DFT results

| Formula | Symmetry | Functional | Remark | ΔE relative to R-3c [meV per atom] |
|---|---|---|---|---|
| LaAlO3 | I4/mcm | LDA (VWN) | doubtful: it includes the strain energy of another functional's geometry | -0.11 |
| CuNbO3 | No. 161 | SevenNet-0 (machine-learned potential) | - | -0.88 |